First-principles data

oxidation of the Si-C bond in Si(OSiH3)(OH)2-CH3 (a low-k organosilicate cluster model) by HO2⁻ in aqueous solution, reactants plus 3 explicit H2O, etchant conc. 1 M, multistep oxidative route by ωB97M-V/SMD//B3LYP-D4 (remark: this method missed its lab check) → ΔE_el(separated reactants → reactant complex) -74.0 kJ mol⁻¹, E_el(TS1, Si-O formation) − E_el(separated reactants) -31.8 kJ mol⁻¹, adduct-intermediate electronic energy measured from the reactants at infinite separation -52.9 kJ mol⁻¹, product complex (PC) electronic energy relative to infinitely separated reactants -410.8 kJ mol⁻¹
H3O⁺-assisted cleavage of the Ga–N bond by HF in water for the GaCl2(H2O)-NHGa(OH)2(H2O) cluster model of GaN, with 3 extra waters treated explicitly, 1 mol L⁻¹ preassembled etchant, metal first coordinates the incoming group by ωB97M-V/SMD//B3LYP-D4 (remark: this method missed its lab check; includes the metal's uptake of water; the metal may hold too few waters; forms with a further bridge, which can be much lower, were left out) → ΔE_el(separated reactants → reactant complex) -132.8 kJ mol⁻¹, E_el(TS1, Ga-F formation) − E_el(separated reactants) -112.8 kJ mol⁻¹, relative electronic energy of the intermediate with the bond uncleaved and a new ligand other than water at the metal center (separated reactants = 0) -127.8 kJ mol⁻¹, electronic energy of the second transition state (Ga–N bond breaking) with respect to the isolated reactants -64.4 kJ mol⁻¹, product complex (PC) electronic energy relative to infinitely separated reactants -158.4 kJ mol⁻¹
the aqueous cleavage of the B-O bond of B(OH)F-OSi(OH)3 (a cluster model of borosilicate glass) by HF, 3 further explicit waters, etchant at 1 mol/L, associative path by ωB97M-V/SMD//B3LYP-D4 (remark: this method missed its lab check) → ΔE_el(separated reactants → reactant complex) -39.1 kJ mol⁻¹
aqueous Si-F hydrolysis on post-halogen-etch Si (Si(SiH3)3-F cluster) with H3O⁺ as the acid, associative pathway, 4 additional explicit waters, etchant concentration 1 mol/L by ωB97M-V/SMD//B3LYP-D4 (remark: this method missed its lab check; probably too high, as the hydronium must stay beside the bond) → ΔE_el(separated reactants → reactant complex) -32.8 kJ mol⁻¹, adduct-intermediate electronic energy measured from the reactants at infinite separation 2.0 kJ mol⁻¹, electronic energy of TS2 (Si-F bond cleavage and H transfer) relative to the separated reactants 16.8 kJ mol⁻¹, product complex (PC) electronic energy relative to infinitely separated reactants -6.2 kJ mol⁻¹
SiH(GeH3)(OH)-GeH3 Si-Ge bond oxidation by peracetic acid (PAA) with HF in water, cluster model of SiGe, stepwise oxidation mechanism, with 3 additional explicit waters, etchant as a preformed complex at 1 M by ωB97M-V/SMD//B3LYP-D4 (remark: this method missed its lab check) → ΔE_el(separated reactants → reactant complex) -38.5 kJ mol⁻¹, electronic energy of the first transition state (Si–O bond formation with hydrogen transfer) with respect to the isolated reactants 9.5 kJ mol⁻¹, adduct-intermediate electronic energy measured from the reactants at infinite separation 8.2 kJ mol⁻¹, electronic energy of the second transition state relative to the separated reactants (Ge-O forms, Si-Ge breaks, O-O breaks and 2 H transfers) 24.8 kJ/mol, product complex (PC) electronic energy relative to infinitely separated reactants -504.8 kJ mol⁻¹
aqueous-phase scission of the Si-C linkage by HF in the Si(OH)3-CH3 cluster representing a low-κ SiCOH dielectric, associative pathway, 2 additional explicit waters, etchant concentration 1 mol/L by ωB97M-V/SMD//B3LYP-D4 (remark: this method missed its lab check) → ΔE_el(separated reactants → reactant complex) -36.0 kJ mol⁻¹, electronic energy of the first transition state (Si–F bond formation with 2 hydrogen transfers) with respect to the isolated reactants 15.0 kJ mol⁻¹, adduct-intermediate electronic energy measured from the reactants at infinite separation 4.3 kJ mol⁻¹, electronic energy of TS2 (Si-C bond cleavage and H transfer) relative to the separated reactants 106.6 kJ mol⁻¹, product complex (PC) electronic energy relative to infinitely separated reactants -141.7 kJ mol⁻¹
H2O2-induced oxidation in water of the Zn–S linkage in a Zn(OH)(H2O)2–SH cluster representing ZnS, reactants plus 3 explicit H2O, etchant conc. 1 M, multistep oxidative route by ωB97M-V/SMD//B3LYP-D4 (remark: this method missed its lab check; includes the metal's uptake of water; the metal may hold too few waters) → ΔE_el(separated reactants → reactant complex) -84.3 kJ mol⁻¹, electronic energy of the first transition state (Zn–O bond formation with hydrogen transfer) with respect to the isolated reactants -41.8 kJ mol⁻¹, relative electronic energy of the intermediate with the bond uncleaved and a new ligand other than water at the metal center (separated reactants = 0) -73.6 kJ mol⁻¹, product complex (PC) electronic energy relative to infinitely separated reactants -233.0 kJ mol⁻¹
the aqueous cleavage of the Si-Ge bond of SiH(GeH3)2-GeH3 (a cluster model of SiGe) by water (helped by NH3), 3 further explicit waters, etchant at 1 mol/L, direct path with no adduct by ωB97M-V/SMD//B3LYP-D4 (remark: this method missed its lab check) → ΔE_el(separated reactants → reactant complex) -30.3 kJ mol⁻¹, electronic energy of the first transition state relative to the separated reactants (Si-O forms, Si-Ge breaks and H transfer) 33.9 kJ/mol, electronic energy ΔE of the intermediate (scissile bond broken, incoming group attached to the center) with respect to the free reactants -5.3 kJ mol⁻¹, ΔE(TS2, H transfer) relative to separated reactants 23.2 kJ mol⁻¹, product complex (PC) electronic energy relative to infinitely separated reactants -71.5 kJ mol⁻¹
Sc–O bond cleavage in ScF2(H2O)-OSc(OH)2(H2O) (a cluster model of Sc2O3) by H3PO4 in aqueous solution, pathway with the entering group first bound to the metal, at 1 M etchant with 3 more explicit waters by ωB97M-V/SMD//B3LYP-D4 (remark: this method missed its lab check; includes the metal's uptake of water; the metal may hold too few waters; forms with a further bridge, which can be much lower, were left out) → ΔE_el(separated reactants → reactant complex) -208.7 kJ mol⁻¹, E_el(TS1, Sc-O formation) − E_el(separated reactants) -201.7 kJ mol⁻¹, electronic energy change from the separated reactants to the first intermediate (metal bearing a new group other than water, bond still intact) -252.6 kJ mol⁻¹, ΔE(TS2, H transfer) relative to separated reactants -214.9 kJ mol⁻¹, IM2 electronic energy vs. isolated reactants (non-water ligand added to metal, target bond unbroken) -223.4 kJ mol⁻¹, relative electronic energy of TS3 (Sc-O scission, separated reactants set to zero) -211.0 kJ mol⁻¹
breaking of the silicon-silicon bond in SiH(SiH3)2-SiH3 (a molecular model of silicon) by the HF2⁻ ion in water, associative pathway, 6 additional explicit waters, etchant concentration 1 mol/L by ωB97M-V/SMD//B3LYP-D4 (remark: this method missed its lab check) → ΔE_el(separated reactants → reactant complex) -18.7 kJ mol⁻¹, E_el(TS1, Si-F formation) − E_el(separated reactants) 34.5 kJ mol⁻¹, electronic energy ΔE of the first intermediate (an adduct) with the separated reactants as zero 24.5 kJ mol⁻¹, relative electronic energy of the second intermediate (bond cleaved, new group at the center, separated reactants set to zero) 67.1 kJ mol⁻¹, electronic energy of the third transition state (2 hydrogen transfers) with respect to the isolated reactants 82.7 kJ mol⁻¹, product complex (PC) electronic energy relative to infinitely separated reactants -84.9 kJ mol⁻¹
the aqueous cleavage of the Ga-O bond of Ga(OH)F(H2O)-OGa(OH)2(H2O) (a cluster model of Ga2O3) by HF2⁻, 3 further explicit waters, etchant at 1 mol/L, a path on which the metal first binds the new group by ωB97M-V/SMD//B3LYP-D4 (remark: this method missed its lab check; includes the metal's uptake of water; the metal may hold too few waters; forms with a further bridge, which can be much lower, were left out) → ΔE_el(separated reactants → reactant complex) -110.9 kJ mol⁻¹, E_el(TS1, Ga-F formation) − E_el(separated reactants) -89.7 kJ mol⁻¹
the aqueous cleavage of the Ti-N bond of Ti(OH)3-NHTi(OH)3 (a cluster model of the oxidised surface of a nitride of Ti) by HF2⁻ with NH4⁺, 3 further explicit waters, etchant at 1 mol/L, its parts already together, a path on which the metal first binds the new group by ωB97M-V/SMD//B3LYP-D4 (remark: this method missed its lab check; includes the metal's uptake of water; the metal may hold too few waters; forms with a further bridge, which can be much lower, were left out) → ΔE_el(separated reactants → reactant complex) -121.5 kJ mol⁻¹, E_el(TS1, Ti-F formation) − E_el(separated reactants) -112.6 kJ mol⁻¹, electronic energy change from the separated reactants to the first intermediate (metal bearing a new group other than water, bond still intact) -159.2 kJ mol⁻¹, ΔE‡_elec (separated reactants → TS2, Ti–F bond formation) -134.5 kJ mol⁻¹, product complex (PC) electronic energy relative to infinitely separated reactants -227.8 kJ mol⁻¹